Calculations on CsCu3TiSe4 (P21/m) (temperature: 300) with PET-MAD, anharmonic (SCPH), static frequency at 300 K, on a structure that the potential relaxed and DFT didn't yield a static frequency of the lowest optical mode at Γ at 300 K by SCPH in a learned potential of 34 cm⁻¹. Calculations on BaPb₆Sn₂ (P4/mmm) (temperature: 300) with PET-OMAD, anharmonic (SCPH), static frequency at 300 K, on a structure that the potential relaxed and DFT didn't yield a static frequency of the lowest optical mode at Γ at 300 K by SCPH in a learned potential of 23 cm⁻¹. With PET-MAD, anharmonic (SCPH), static frequency at 300 K, on a structure that the potential relaxed and DFT didn't, we obtain for AgSe₂ (Pnnm) (temperature: 300) a static frequency of the lowest optical mode at Γ at 300 K by SCPH in a learned potential of 36 cm⁻¹.